Simulation summary

DFT-LDA gives tetragonal (P42/nmc) ZrO2 with La on 6.25% of the cation sites and Ta on 6.25% of the cation sites (stress-free, one quasi-random Zr28La2Ta2O64 cell) (remark: the same calculation in r2SCAN+rVV10 missed its lab check) an energy above the polar orthorhombic phase (Pca2_1) of -5.8 meV per formula unit.